Relaxed structures from a DFT study of an O vacancy near the interface of SiO2 on the polar faces of Al0.25Ga0.75N

They can include metastable forms and reference structures, such as a clean host or a free molecule. Learned potentials proposed many of the starting structures, and made any amorphous part.

A periodic cell (Al20Ga59H6N75O72Si33), relaxed in r2SCAN:
265
Lattice="11.4786 0 0 -0.4415 11.4701 0 0.8757 -0.6175 24.9292" pbc="T T T"
N 2.287 8.833 0.439
N 8.483 7.169 0.488
N 4.614 11.055 0.581
N 9.392 4.148 0.681
N 6.23 4.886 0.742
N 3.284 5.71 0.717
N 0.149 6.439 0.701
N 5.411 7.924 0.681
N 1.023 3.387 0.845
N 10.744 9.556 0.841
N 7.774 10.317 0.837
N 1.866 0.406 0.862
N 10.363 1.125 0.926
N 7.214 1.896 0.863
N 4.123 2.69 0.948
Ga 10.281 7.705 1.23
Ga 4.083 9.293 1.21
Ga 6.782 0.076 1.346
Ga 3.733 0.84 1.302
Ga 11.143 4.692 1.336
Ga 8.02 5.399 1.251
Ga 1.909 7.026 1.262
Ga 7.209 8.508 1.303
Al 1.041 10.057 1.279
Ga 9.003 2.384 1.403
Ga 2.776 3.968 1.424
Al 5.009 6.167 1.373
Al 9.475 10.848 1.433
Al 0.583 1.649 1.455
Ga 5.9 3.162 1.497
N 8.026 5.444 3.24
N 10.265 7.716 3.21
N 4.098 9.222 3.216
N 1.093 9.978 3.197
N 6.767 0.083 3.298
N 3.718 0.85 3.279
N 0.618 1.64 3.319
N 8.966 2.401 3.347
N 11.161 4.686 3.282
N 4.998 6.214 3.275
N 1.964 7.009 3.252
N 7.151 8.48 3.253
N 9.436 10.79 3.306
N 5.901 3.201 3.409
N 2.799 3.993 3.357
Ga 1.942 0.324 3.873
Ga 10.316 1.119 3.927
Ga 4.113 2.649 3.942
Ga 1.022 3.432 3.945
Ga 9.383 4.206 3.922
Al 6.311 4.972 3.919
Al 3.254 5.744 3.904
Ga 0.155 6.478 3.872
Ga 8.506 7.218 3.89
Al 5.416 7.984 3.862
Al 2.374 8.756 3.877
Ga 10.773 9.497 3.86
Ga 7.653 10.269 3.914
Ga 4.565 11.017 3.913
Ga 7.201 1.869 3.965
N 1.931 0.337 5.821
N 6.318 4.97 5.816
N 3.225 5.753 5.809
N 0.178 6.448 5.849
N 8.516 7.242 5.845
N 5.409 8.024 5.776
N 2.398 8.735 5.806
N 10.767 9.508 5.808
N 10.311 1.109 5.862
N 7.184 1.835 5.902
N 4.107 2.646 5.883
N 0.987 3.442 5.877
N 9.435 4.212 5.87
N 7.616 10.305 5.872
N 4.592 11.005 5.882
Al 1.921 6.979 6.418
Al 4.135 9.252 6.447
Ga 1.049 10.027 6.449
Ga 9.425 10.777 6.447
Al 6.759 0.084 6.482
Ga 3.693 0.838 6.476
Ga 0.609 1.62 6.469
Ga 8.974 2.395 6.454
Ga 5.89 3.183 6.488
Ga 2.774 3.955 6.455
Al 11.176 4.694 6.453
Ga 8.073 5.46 6.517
Ga 5.004 6.244 6.5
Ga 10.295 7.74 6.458
Ga 7.17 8.502 6.497
N 11.177 4.664 8.339
N 1.925 6.956 8.32
N 6.757 0.103 8.379
N 3.666 0.882 8.436
N 0.643 1.575 8.413
N 8.972 2.382 8.373
N 5.858 3.223 8.444
N 2.806 3.914 8.394
N 10.269 7.767 8.408
N 4.175 9.228 8.363
N 1.06 10.088 8.414
N 9.434 10.763 8.384
N 8.029 5.44 8.471
N 5.055 6.243 8.497
N 7.131 8.475 8.466
Al 4.112 2.673 8.947
Ga 0.113 6.461 8.938
Ga 2.375 8.757 8.912
Al 1.946 0.361 9.038
Ga 10.302 1.099 8.972
Ga 7.205 1.906 9.025
Ga 1.026 3.387 9.038
Ga 9.408 4.162 9.021
Ga 3.271 5.681 9.032
Ga 7.655 10.278 9.004
Ga 4.559 11.037 9.022
Al 6.313 4.947 9.135
Ga 8.51 7.232 9.115
Ga 10.773 9.533 9.075
Al 5.418 8.004 9.152
N 4.081 2.721 10.791
N 2.357 8.684 10.846
N 10.295 1.115 10.877
N 9.423 4.101 10.934
N 0.152 6.488 10.861
N 7.69 10.285 10.923
N 1.977 0.378 10.985
N 7.257 1.913 10.971
N 0.987 3.304 10.989
N 3.2 5.717 11.023
N 4.528 11.018 11.018
N 6.304 4.93 11.093
N 8.533 7.229 11.064
N 5.338 8.077 11.146
N 10.822 9.572 11.077
Al 1.873 6.951 11.176
Ga 6.791 0.116 11.524
Ga 3.783 0.985 11.464
Ga 11.19 4.672 11.508
Ga 9.43 10.828 11.538
Al 0.543 1.53 11.56
Al 9.019 2.363 11.567
Ga 5.825 3.083 11.596
Ga 1.172 10.043 11.583
Ga 2.744 3.888 11.664
Ga 8.142 5.392 11.676
Ga 7.214 8.537 11.693
Al 3.935 9.329 11.655
Ga 4.971 6.214 11.806
Ga 10.332 7.734 11.751
O 5.15 2.043 13.059
O 2.641 9.742 13.096
O 11.717 0.916 13.171
H 2.778 3.801 13.187
O 11.317 5.176 13.24
O 6.944 -0.064 13.291
O 9.332 2.122 13.256
H 10.536 7.86 13.264
O 8.601 5.154 13.415
O 7.514 8.909 13.463
O 4.997 6.056 13.638
O 9.082 11.028 13.763
Si 10.31 1.064 13.971
Si 7.491 10.405 14.049
Si 10.023 5.201 14.182
O 3.354 7.77 14.648
Si 5.304 2.366 14.66
Si 2.986 9.334 14.684
O 6.486 3.503 14.755
O 4.312 10.209 14.895
Si 4.177 6.405 14.983
O 3.817 2.805 15.141
O 10.193 3.982 15.217
O 9.944 6.516 15.151
O 3.017 5.297 15.293
O 10.677 1.453 15.497
O 5.7 1.107 15.591
O 6.884 10.465 15.559
O 1.202 3.254 15.67
Si 2.734 3.786 15.823
O 1.835 9.541 15.801
Si 5.362 10.991 15.851
Si 11.117 2.95 16.014
Si 7.269 4.215 16.022
Si 8.792 6.54 16.284
O 5.106 6.637 16.34
O 8.547 8.165 16.57
O 10.862 9.57 16.628
O 8.195 3.069 16.736
O 6.023 4.346 17.087
Si 0.918 9.371 17.147
O 4.864 10.609 17.335
O 3.01 3.771 17.395
Si 9.419 9.299 17.351
O 10.675 3.063 17.582
O 8.575 10.667 17.617
Si 5.619 5.792 17.668
O 9.439 6.061 17.71
O 1.068 7.923 17.908
Si 9.111 2.958 18.075
O 1.376 10.533 18.208
O 6.946 6.28 18.515
Si 3.143 4.606 18.748
O 4.411 5.623 18.716
O 8.925 1.544 18.814
Si 5.363 -0.434 18.893
Si 8.467 0.009 18.931
Si 8.446 5.724 18.946
O 9.863 8.861 18.855
O 1.84 5.54 18.956
O 4.472 0.909 19.111
O 8.601 4.112 19.121
O 6.89 -0.039 19.153
Si 1.392 7.061 19.269
Si 1.655 -0.379 19.739
O 3.378 3.438 19.827
O 4.447 9.746 19.777
O 2.076 1.171 19.947
O 2.628 7.807 19.995
Si 3.558 1.853 20.079
Si 9.937 9.815 20.176
O 8.633 10.749 20.25
O 11.163 10.859 20.172
O 8.938 6.468 20.286
O 11.601 6.882 20.282
Si 3.268 9.113 20.701
O 2.126 10.256 20.78
Si 10.207 7.114 21.062
O 10.049 8.705 21.327
O 4.306 1.877 21.508
O 5.781 -0.263 22.074
O 3.636 8.669 22.228
Si 5.236 1.149 22.588
O 10.113 6.452 22.573
O 5.343 4.177 23.229
O 1.552 7.306 23.229
O 6.144 8.63 23.151
O 11.478 4.264 23.281
O 2.746 4.696 23.339
O 6.436 1.928 23.361
O 10.191 1.905 23.378
O 8.774 4.095 23.376
O 7.396 6.248 23.39
O 1.544 0.876 23.492
O 4.674 6.602 23.531
Si 2.692 8.378 23.537
Ga 6.013 10.369 23.516
O 8.2 -0.568 23.559
O 8.73 8.322 23.564
O 10.335 10.342 23.612
O 4.128 0.637 23.738
Ga 7.012 3.707 23.722
Ga 1.182 5.567 23.674
Si 8.954 6.737 23.675
O 1.991 9.858 23.661
Si 10.202 3.451 23.792
Si 4.197 5.069 23.843
Si 6.145 7.229 23.832
Ga 11.278 0.585 23.873
Si 2.709 -0.063 24.031
Si 8.861 9.851 23.993
H 1.928 2.758 24.749
H 11.565 9.032 24.749
H 8.054 1.25 24.767
H 5.092 2.116 24.864

A periodic cell (Al20Ga59H6N75O72Si33, charge +1, net moment 1 μB), relaxed in r2SCAN:
265
Lattice="11.4786 0 0 -0.4415 11.4701 0 0.8757 -0.6175 24.9292" pbc="T T T"
N 8.489 7.181 0.462
N 2.272 8.85 0.481
N 4.606 11.066 0.579
N 9.388 4.166 0.679
N 3.274 5.727 0.726
N 0.146 6.457 0.705
N 5.407 7.939 0.686
N 1.014 3.408 0.843
N 6.225 4.907 0.752
N 10.737 9.579 0.843
N 7.773 10.324 0.818
N 1.866 0.433 0.858
N 10.356 1.144 0.922
N 7.208 1.912 0.861
N 4.111 2.709 0.954
Ga 8.017 5.42 1.242
Ga 10.277 7.727 1.219
Ga 4.079 9.308 1.22
Ga 6.782 0.09 1.331
Ga 3.727 0.86 1.302
Ga 11.135 4.711 1.333
Ga 1.9 7.038 1.279
Ga 7.21 8.519 1.285
Al 1.026 10.091 1.295
Al 0.576 1.671 1.45
Ga 8.994 2.403 1.394
Ga 2.763 3.986 1.427
Al 5 6.184 1.378
Al 9.465 10.867 1.427
Ga 5.892 3.178 1.493
N 8.012 5.47 3.233
N 10.254 7.743 3.202
N 7.136 8.503 3.236
N 4.08 9.246 3.217
N 1.074 10.009 3.207
N 6.75 0.107 3.285
N 3.701 0.875 3.279
N 0.603 1.667 3.316
N 8.949 2.426 3.339
N 11.148 4.711 3.279
N 4.98 6.238 3.279
N 1.948 7.034 3.26
N 9.419 10.815 3.302
N 5.885 3.224 3.407
N 2.782 4.018 3.36
Al 5.401 8.011 3.849
Ga 1.924 0.353 3.873
Ga 10.299 1.147 3.912
Ga 4.096 2.675 3.933
Ga 1.006 3.459 3.941
Ga 9.369 4.231 3.907
Al 6.295 4.995 3.908
Al 3.233 5.769 3.905
Ga 0.138 6.503 3.866
Ga 8.492 7.246 3.869
Al 2.355 8.783 3.877
Ga 10.755 9.523 3.856
Ga 7.634 10.291 3.894
Ga 4.548 11.042 3.902
Ga 7.185 1.892 3.951
N 1.905 0.368 5.824
N 10.285 1.145 5.85
N 6.294 4.998 5.81
N 3.193 5.783 5.811
N 0.156 6.479 5.845
N 8.495 7.28 5.822
N 5.385 8.06 5.762
N 2.371 8.766 5.806
N 10.742 9.54 5.812
N 7.159 1.866 5.894
N 4.082 2.678 5.876
N 0.965 3.476 5.875
N 9.418 4.242 5.857
N 7.586 10.335 5.852
N 4.563 11.035 5.872
Ga 8.949 2.431 6.434
Al 11.153 4.729 6.445
Al 1.891 7.015 6.418
Ga 10.271 7.762 6.439
Al 4.107 9.283 6.436
Ga 1.026 10.057 6.444
Ga 9.388 10.815 6.416
Al 6.729 0.111 6.457
Ga 3.67 0.871 6.463
Ga 0.58 1.657 6.453
Ga 5.86 3.21 6.469
Ga 2.751 3.982 6.452
Ga 8.06 5.499 6.475
Ga 4.972 6.283 6.467
Ga 7.148 8.534 6.473
N 11.146 4.708 8.337
N 1.888 7.004 8.333
N 6.715 0.134 8.353
N 3.634 0.922 8.421
N 0.603 1.623 8.4
N 8.938 2.428 8.363
N 5.823 3.256 8.45
N 2.777 3.942 8.4
N 8.017 5.493 8.422
N 10.239 7.785 8.392
N 7.105 8.511 8.445
N 4.136 9.26 8.353
N 1.025 10.122 8.431
N 9.378 10.815 8.354
N 5.012 6.291 8.456
Ga 10.268 1.141 8.948
Ga 2.356 8.793 8.929
Al 1.915 0.421 9
Ga 7.178 1.917 8.973
Al 4.069 2.693 8.957
Ga 0.989 3.434 9.029
Ga 9.373 4.213 9.001
Al 6.3 5.021 9.023
Ga 3.231 5.719 9.009
Ga 0.086 6.494 8.957
Ga 10.695 9.565 8.995
Ga 7.604 10.316 8.982
Ga 4.516 11.071 9.018
Ga 8.48 7.273 9.096
Al 5.393 8.045 9.12
N 4.063 2.719 10.837
N 1.912 0.434 10.944
N 10.242 1.17 10.859
N 9.366 4.159 10.918
N 0.127 6.515 10.898
N 2.316 8.755 10.925
N 7.618 10.336 10.906
N 7.2 1.937 10.964
N 0.952 3.36 10.98
N 6.306 5.019 10.951
N 3.158 5.753 10.993
N 10.701 9.608 10.983
N 4.485 11.032 10.967
N 8.507 7.275 11.056
N 5.33 8.093 11.102
Al 1.846 6.998 11.219
Ga 5.832 3.211 11.258
Ga 1.018 10.102 11.291
Ga 6.703 0.132 11.525
Al 0.497 1.596 11.531
Al 8.965 2.423 11.525
Ga 11.134 4.7 11.531
Ga 9.351 10.884 11.496
Ga 3.713 0.949 11.577
Ga 2.714 3.921 11.669
Ga 8.099 5.452 11.66
Ga 4.946 6.241 11.68
Ga 10.297 7.785 11.729
Ga 7.184 8.577 11.679
Al 3.975 9.355 11.706
O 11.669 1.062 13.16
O 9.229 2.22 13.225
H 2.718 3.808 13.19
H 10.578 7.972 13.221
O 6.864 -0.005 13.313
O 4.306 1.363 13.256
O 11.073 5.047 13.3
O 3.253 9.599 13.312
O 5.01 5.796 13.448
O 7.491 8.989 13.449
O 8.354 5.197 13.451
O 9.046 11.114 13.649
Si 10.235 1.159 13.892
Si 7.477 10.489 14.026
Si 9.777 5.248 14.221
O 3.178 7.321 14.562
Si 4.602 1.544 14.79
Si 4.204 6.084 14.801
Si 3.338 8.92 14.783
O 6.01 2.491 14.985
O 9.894 6.689 14.988
O 3.244 4.854 15.228
O 4.839 9.173 15.328
O 10.488 1.536 15.436
O 9.827 4.109 15.393
O 3.381 2.28 15.541
O 0.934 3.375 15.555
O 7.032 10.602 15.594
O 4.988 0.263 15.663
Si 2.504 3.591 15.899
O 2.253 9.363 15.916
Si 10.889 3.026 15.966
O 5.254 6.429 16.023
Si 8.929 7.302 16.126
Si 5.471 10.461 16.054
Si 6.788 3.056 16.214
O 9.171 8.901 16.329
O 8.046 2.445 16.912
O 11.427 10.021 16.91
O 6.144 4.233 16.984
Si 1.399 9.385 17.3
Si 5.69 5.761 17.421
Si 9.905 9.82 17.432
O 2.529 3.832 17.476
O 9.379 6.539 17.512
O 10.572 3 17.565
O 5.313 10.275 17.626
O 9.486 -0.313 17.813
O 1.289 7.902 18.018
Si 9.081 2.937 18.173
O 6.912 6.352 18.299
O 4.41 5.606 18.351
O 2.054 10.42 18.381
O 8.572 4.344 18.748
Si 3.202 4.588 18.712
Si 8.462 5.969 18.701
O 10.031 9.07 18.864
Si 5.284 10.855 19.13
Si 8.782 0.182 19.223
O 4.867 0.78 19.198
O 8.923 1.797 19.278
O 2.079 5.564 19.321
O 7.253 -0.215 19.405
Si 1.532 7.086 19.436
O 3.862 3.386 19.558
Si 2.087 -0.36 19.803
O 2.396 1.228 19.827
Si 3.902 1.834 20.009
O 4.754 9.593 20.014
O 8.959 6.583 20.109
O 2.636 7.956 20.226
O 11.603 10.763 20.165
O 11.627 6.837 20.261
Si 10.261 9.886 20.257
O 9.539 -0.497 20.475
Si 3.475 9.16 20.909
Si 10.222 7.114 21.001
O 2.548 10.486 20.986
O 10.214 8.702 21.327
O 4.479 1.964 21.499
O 5.823 -0.24 22.101
O 3.742 8.694 22.438
O 10.038 6.406 22.471
Si 5.291 1.173 22.628
O 1.558 7.324 23.249
O 6.225 8.629 23.151
O 5.335 4.153 23.253
O 11.471 4.303 23.282
O 2.753 4.706 23.333
O 6.482 1.93 23.427
O 10.199 1.934 23.365
O 8.774 4.114 23.378
O 7.398 6.252 23.394
O 1.543 0.902 23.485
O 4.699 6.591 23.539
O 8.798 8.33 23.523
Ga 6.025 10.357 23.536
O 8.208 -0.561 23.555
Si 8.958 6.738 23.64
Si 2.674 8.398 23.631
O 10.346 10.368 23.594
O 4.123 0.664 23.712
Ga 7.018 3.729 23.743
Ga 1.197 5.58 23.683
O 1.952 9.872 23.691
Si 10.204 3.475 23.791
Si 6.155 7.234 23.839
Ga 11.276 0.61 23.871
Si 4.201 5.07 23.853
Si 2.706 -0.041 24.021
Si 8.876 9.858 23.971
H 1.922 2.779 24.746
H 8.036 1.274 24.764
H 11.561 9.064 24.751
H 5.077 2.146 24.87

A periodic cell (Al20Ga59H6N75O72Si33), relaxed in r2SCAN:
265
Lattice="11.4786 0 0 -0.4415 11.4701 0 0.8757 -0.6175 24.9292" pbc="T T T"
N 8.469 7.16 0.468
N 2.257 8.83 0.472
N 4.59 11.049 0.572
N 9.371 4.146 0.676
N 6.209 4.888 0.75
N 3.259 5.707 0.723
N 0.129 6.436 0.699
N 5.391 7.923 0.683
N 1 3.387 0.838
N 10.719 9.559 0.836
N 7.755 10.312 0.814
N 1.843 0.409 0.857
N 10.34 1.125 0.915
N 7.191 1.895 0.857
N 4.096 2.692 0.952
Ga 8.001 5.399 1.246
Ga 10.26 7.706 1.219
Ga 4.063 9.291 1.218
Ga 6.763 0.074 1.332
Ga 3.709 0.842 1.298
Ga 11.12 4.691 1.333
Ga 1.884 7.018 1.276
Ga 7.194 8.505 1.287
Al 1.01 10.067 1.294
Al 0.558 1.652 1.449
Ga 8.978 2.383 1.395
Ga 2.748 3.966 1.43
Al 4.985 6.166 1.377
Al 9.448 10.848 1.424
Ga 5.876 3.16 1.497
N 7.998 5.451 3.232
N 10.24 7.724 3.195
N 7.122 8.487 3.234
N 4.067 9.23 3.209
N 1.061 9.991 3.2
N 6.735 0.091 3.282
N 3.688 0.858 3.271
N 0.589 1.651 3.311
N 8.935 2.407 3.337
N 11.135 4.692 3.275
N 4.967 6.22 3.275
N 1.935 7.015 3.252
N 9.404 10.799 3.294
N 5.871 3.207 3.407
N 2.769 3.999 3.358
Ga 1.913 0.337 3.874
Ga 10.287 1.129 3.917
Ga 4.082 2.655 3.94
Ga 0.993 3.441 3.945
Ga 9.357 4.213 3.91
Al 6.282 4.977 3.912
Al 3.22 5.75 3.907
Ga 0.125 6.485 3.866
Ga 8.479 7.229 3.87
Al 5.387 7.995 3.85
Al 2.343 8.765 3.874
Ga 10.74 9.505 3.854
Ga 7.62 10.278 3.896
Ga 4.533 11.027 3.905
Ga 7.171 1.875 3.958
N 1.899 0.356 5.815
N 10.277 1.129 5.848
N 6.283 4.98 5.809
N 3.181 5.764 5.807
N 0.146 6.462 5.835
N 8.483 7.263 5.817
N 5.373 8.045 5.757
N 2.362 8.75 5.792
N 10.729 9.524 5.798
N 7.574 10.324 5.848
N 7.146 1.85 5.897
N 4.072 2.659 5.879
N 0.957 3.46 5.876
N 9.408 4.227 5.855
N 4.552 11.021 5.867
Ga 8.94 2.415 6.438
Al 11.146 4.714 6.448
Al 1.881 7.002 6.418
Ga 10.262 7.75 6.442
Al 4.094 9.27 6.439
Ga 1.016 10.043 6.44
Ga 9.38 10.797 6.422
Al 6.715 0.094 6.468
Ga 3.66 0.852 6.482
Ga 0.575 1.637 6.463
Ga 5.847 3.194 6.483
Ga 2.743 3.964 6.464
Ga 8.049 5.484 6.481
Ga 4.961 6.266 6.469
Ga 7.137 8.521 6.472
N 11.142 4.692 8.334
N 1.877 6.992 8.319
N 4.128 9.251 8.345
N 6.701 0.118 8.362
N 3.631 0.901 8.436
N 0.604 1.605 8.403
N 8.93 2.415 8.36
N 2.776 3.923 8.409
N 8.006 5.479 8.424
N 5.002 6.274 8.448
N 10.234 7.774 8.383
N 7.098 8.502 8.432
N 1.016 10.114 8.392
N 9.372 10.798 8.351
N 5.812 3.242 8.461
Ga 10.265 1.124 8.943
Ga 2.332 8.798 8.944
Al 1.908 0.382 9.034
Ga 7.173 1.901 8.98
Al 4.061 2.67 8.985
Ga 0.984 3.418 9.038
Ga 9.369 4.2 9.003
Al 6.288 5.011 9.035
Ga 3.215 5.713 9.009
Ga 0.079 6.486 8.957
Ga 10.714 9.556 9.016
Ga 7.6 10.303 8.989
Ga 8.475 7.269 9.093
Al 5.384 8.032 9.104
Ga 4.506 11.044 9.051
N 10.245 1.158 10.847
N 1.922 0.429 10.947
N 4.075 2.694 10.875
N 9.364 4.15 10.915
N 11.596 6.512 10.893
N 2.313 8.751 10.882
N 7.606 10.333 10.912
N 7.202 1.925 10.962
N 0.95 3.362 10.988
N 6.29 5.016 10.969
N 3.14 5.741 10.987
N 8.49 7.272 11.044
N 10.697 9.591 10.963
N 4.481 10.993 11.022
N 5.342 8.069 11.059
Al 1.838 7.015 11.209
Ga 5.847 3.204 11.272
Al 0.513 1.581 11.507
Al 8.972 2.409 11.52
Ga 11.128 4.705 11.543
Ga 9.363 10.86 11.47
Ga 6.7 0.124 11.55
Ga 3.705 0.923 11.606
Ga 1.007 10.086 11.608
Ga 2.709 3.921 11.67
Ga 8.1 5.453 11.658
Ga 4.921 6.25 11.674
Ga 10.287 7.793 11.718
Ga 7.17 8.57 11.672
Al 3.96 9.261 11.69
O 11.697 1.055 13.135
O 9.25 2.19 13.21
H 2.77 3.797 13.195
H 10.471 7.934 13.226
O 6.936 0.1 13.341
O 4.427 1.272 13.322
O 11.082 5.074 13.305
O 3.3 9.104 13.32
O 8.373 5.216 13.432
O 4.86 5.977 13.461
O 7.383 9.021 13.458
O 9.08 11.075 13.626
Si 10.263 1.128 13.857
Si 7.499 10.52 14.018
Si 9.777 5.25 14.232
Si 4.754 1.963 14.685
O 6.012 3.046 14.791
Si 3.426 9.052 14.927
Si 4.389 6.096 14.976
O 9.879 6.663 15.042
O 4.483 10.25 15.222
O 3.112 5.097 15.267
O 10.535 1.488 15.396
O 3.437 2.478 15.424
O 9.852 4.077 15.367
O 3.941 7.598 15.373
O 0.939 3.392 15.47
O 7.092 10.674 15.606
Si 2.472 3.727 15.847
Si 10.909 2.99 15.908
O 2.128 9.334 15.879
O 5.671 1.131 16.032
O 5.606 5.761 16.01
Si 8.793 7.263 16.103
Si 5.59 10.912 16.14
Si 6.563 2.652 16.298
O 9.121 8.871 16.297
O 8.053 2.377 16.799
O 11.348 10.03 16.945
Si 1.32 9.378 17.286
O 5.906 3.615 17.403
O 2.47 3.78 17.443
Si 9.822 9.763 17.427
O 10.608 2.881 17.502
Si 5.719 5.256 17.533
O 9.266 6.559 17.533
O 5.335 10.464 17.634
O 9.372 -0.393 17.824
O 1.209 7.906 18.022
Si 9.089 2.829 18.05
O 4.335 5.52 18.296
O 6.869 5.955 18.421
O 2.019 10.409 18.353
O 8.725 4.235 18.71
Si 3.107 4.551 18.691
Si 8.469 5.827 18.711
O 9.952 9.012 18.862
Si 8.744 0.147 19.244
O 8.915 1.745 19.22
Si 5.253 10.899 19.198
O 4.8 0.793 19.269
O 1.988 5.55 19.263
Si 1.48 7.075 19.416
O 7.213 -0.203 19.528
O 3.691 3.376 19.624
Si 2.042 -0.412 19.793
O 2.314 1.181 19.862
O 4.717 9.574 19.975
Si 3.8 1.831 20.058
O 8.949 6.456 20.129
O 2.624 7.911 20.192
Si 10.207 9.821 20.248
O 11.578 10.652 20.162
O 11.607 6.838 20.291
O 9.086 10.948 20.485
Si 3.448 9.118 20.881
Si 10.18 7.058 21.006
O 2.521 10.44 20.967
O 10.116 8.647 21.325
O 4.396 1.961 21.544
O 5.779 -0.253 22.095
O 3.72 8.657 22.411
O 10.026 6.378 22.497
Si 5.252 1.16 22.633
O 6.197 8.612 23.146
O 1.54 7.302 23.245
O 5.319 4.138 23.25
O 11.459 4.271 23.28
O 2.736 4.688 23.332
O 6.455 1.911 23.419
O 10.18 1.909 23.363
O 8.755 4.087 23.377
O 7.378 6.231 23.395
O 8.185 -0.582 23.541
O 1.526 0.874 23.477
O 4.68 6.574 23.538
O 8.766 8.307 23.538
Ga 6.001 10.343 23.527
Si 2.662 8.373 23.618
O 10.324 10.344 23.586
O 4.106 0.638 23.733
Ga 7 3.709 23.742
Ga 1.176 5.558 23.679
Si 8.938 6.717 23.651
O 1.945 9.849 23.679
Si 10.187 3.451 23.789
Si 6.136 7.217 23.837
Ga 11.258 0.586 23.866
Si 4.184 5.052 23.852
Si 2.685 -0.067 24.023
Si 8.853 9.84 23.968
H 1.908 2.761 24.742
H 11.545 9.041 24.744
H 8.021 1.258 24.76
H 5.064 2.133 24.87
